Simulation summary

ωB97M-V/SMD//B3LYP-D4 gives the aqueous oxidation of the In-N bond of In(OH)2(H2O)-NH2 (a cluster model of InN) by H2O2 (3 further explicit waters, etchant at 1 mol/L, multistep oxidation) (remark: this method missed its lab check; probably too high, as this functional overestimates saddles with a long O-O bond; includes the metal's uptake of water; the metal may hold too few waters) a Gibbs energy of the second transition state relative to the separated reactants (In-O forms, N-O forms, In-N breaks and O-O breaks, 25 °C) of 134.4 kJ/mol.